First-principles data

silicon, Fe interstitial neighboring substitutional Ga, charge 0, spin 3/2, about C3v symmetry, nucleus: Si with 4 Si at 2.35 to 2.39 Å and 1 Fe at 2.79 Å, 2.79 Å from the atom with the most spin, mean of 3 alike by PBEsol on HSE06 geometries -> spin density integrated over the atom's Voronoi cell -0.007 electrons